First-principles data

compound & space group & case & theory & calculated minimum vertical band gap [eV] \\
\hline
ordered Ba0.8Sr0.2O & I4/m, #87 & +2.25% shear strain between [110] and [001] & HSE06 hybrid DFT & 3.486 \\